Computed values

## monoclinic GaInLaPd2Sc in P2/c, 2 + 2 superlattice
r²SCAN results
average bond length from Ga to its 10 closest atoms: 2.931 Å
average bond length from In to its 10 closest atoms: 3.055 Å